Simulation summary

Calculations on the gas-phase dissociation ZnEt2(OMe2) → ZnEt(OMe2) + C2H5 with PBE0-D3(BJ)//ωB97X-D3(BJ) (remark: not checked against measurements) yield a bond dissociation energy at 0 K of 2.75 eV.
With PBE0-D3(BJ)//ωB97X-D3(BJ), we obtain for the gas-phase dissociation CaMe2 → CaMe + CH3 (remark: not checked against measurements) a bond dissociation energy at 0 K of 2.00 eV.
Calculations on the gas-phase dissociation Ti(NH2)(NMe2)2 → Ti(NH2)(NMe2) + NMe2 with r²SCAN-D4//ωB97X-D3(BJ) (remark: not checked against measurements; a structure keeps a stray imaginary mode) yield a bond dissociation energy at 0 K of 3.44 eV.
With B2GP-PLYP-D3(BJ)//ωB97X-D3(BJ), we obtain for the gas-phase atomization of ZnI to Zn + I (remark: not checked against measurements) a bond dissociation energy at 0 K of 1.08 eV.
Calculations on the gas-phase dissociation SiH2(py) → SiH(py) + H (py: pyridine) with B2GP-PLYP-D3(BJ)//ωB97X-D3(BJ) (remark: not checked against measurements) yield a bond dissociation energy at 0 K of 3.07 eV.
Calculations on the dissociation of gaseous Mo(CF3)F5 into MoF5 and CF3 with PBE0-D3(BJ)//ωB97X-D3(BJ) (remark: not checked against measurements) yield a bond dissociation energy at 0 K of 0.79 eV.
Calculations on the dissociation of gaseous TiCl3(OCH2CF3) into TiCl3 and OCH2CF3 with r²SCAN-D4//ωB97X-D3(BJ) (remark: not checked against measurements) yield a bond dissociation energy at 0 K of 4.13 eV.
With CCSD(T)//ωB97X-D3(BJ), we obtain for the gas-phase dissociation TiEtCl → TiCl + C2H5 (remark: not checked against measurements) a bond dissociation energy at 0 K of 2.70 eV.
Calculations on the gas-phase dissociation AsF → As + F with CCSD(T)//ωB97X-D3(BJ) (remark: not checked against measurements) yield a bond dissociation energy at 0 K of 4.10 eV.
With B2GP-PLYP-D3(BJ)//ωB97X-D3(BJ), we obtain for the reaction Fe(PF3)(g) → Fe(g) + PF3(g) (remark: not checked against measurements; a ground state's spin is unsure) a bond dissociation energy at 0 K of 0.09 eV.
Calculations on the gas-phase dissociation B(vinyl)Cl2 → B(vinyl)Cl + Cl with PBE0-D3(BJ)//ωB97X-D3(BJ) (remark: not checked against measurements) yield a bond dissociation energy at 0 K of 5.14 eV.
Calculations on gas-phase ICl2 fragmenting into ICl and atomic chlorine with ωB97M-V//ωB97X-D3(BJ) (remark: not checked against measurements) yield a bond dissociation energy at 0 K of 0.82 eV.